At the PBEsol on HSE06 geometries level, the titanium-carbon pair (Ti_{Hf}–C_{O}) in polar orthorhombic HfO2 (Pca21) (charge -1, spin 1/2, on the O site with 3 Hf at a mean 2.10 Å, about C1 symmetry, nucleus: Hf with 6 O at 2.03 to 2.29 Å and 1 C at 2.25 Å, 2.25 Å from the atom with the most spin) (remark: hardly checked against measurements for such a metal; this charge is never the stable one; the electron may be partly the host's own; the isotropic part lacks core polarization) shows an isotropic ¹⁷⁷Hf hyperfine coupling a of -3.39 MHz and an axial ¹⁷⁷Hf hyperfine coupling b (A∥ = a + 2b) of 1.19 MHz.